Simulation summary

Formula; Symmetry; Method; Formation energy from the elements [eV per atom]
Y2Au2S3O; Pm; GGA-PBEsol; -1.48
GeSn6C; P3m1; optB86b-vdW; 0.45